DFT results

Formula & Space group & Theory & ΔE$_{mix}$ vs. Fd$\bar{3}$m CdIn$_{2}$O$_{4}$ and Fd$\bar{3}$m CdSc$_{2}$O$_{4}$ [meV per atom] \\
\hline
CdScInO4 & Imma & LDA & 28.30 \\